When Cd4SeTeS2 (Amm2) is calculated with PET-OMAD-S (machine-learned potential), the energy of formation is -0.53 eV per atom.